| Formula | Space group | Case | Functional | Remark | Result |
|---|---|---|---|---|---|
| NiCoSi4(100) | C2/m, no. 12 | 18.5-Å-thick slab | r2SCAN meta-GGA | - | vacuum work function 5.06 eV |
| VTa2B6 | R-3m, no. 166 | iron at the vanadium position (Fe(V)), substitution level 1/4 | r2SCAN meta-GGA | doubtful | substitutional energy 1.78 eV |
| PbSiGe2 | P1, no. 1 | neutral hydrogen at an interstitial site (H(i)), pure-element reservoirs, 32-atom supercell | PET-OMAD-S (machine-learned potential) | - | defect formation energy 0.81 eV |
| Ti3WC2 | Ima2 | B substituting for C (next to 4 Ti and 2 W), 1 in 8 | r2SCAN meta-GGA | - | unit cell dimension a 6.062 Å; unit-cell edge length b 8.469 Å; c-axis lattice parameter 6.032 Å; average bond length at the dopant site (6 nearest neighbors) 2.164 Å; relative variation of the volume per atom 1.007 % |
| Ge3Si11 | R3m, no. 160 | neutral silicon monovacancy (V(Si)) (site 9 of 11), silicon-rich, 42 atoms/cell | DFT-LDA | - | defect formation energy 2.78 eV |
| AlLaO3 | Imma, no. 74 | zinc at the aluminum position (Zn(Al)), doped with 12.5% zinc | DFT-LDA | - | net μ_spin per cell 1 μ_B; maximum atom-resolved spin moment 0.091 μ_B |
| cotunnite-type BaH2(100) | - | 13.3-Å-thick slab | vdW-DF-cx | - | E_vac − E_CBM 1.61 eV |
| hcp Re | P6_3/mmc, no. 194 | - | DFT (PBEsol) | - | N(E) within ~0.2 eV of EF 0.785 states/eV per atom |